Crystal	Space group	Functional	Volume [Å³ per atom]
Cs₂SnSb₂	Ibam	r2SCAN	48.1
LiPo₄Te₃	Pbam	r2SCAN+rVV10	33.4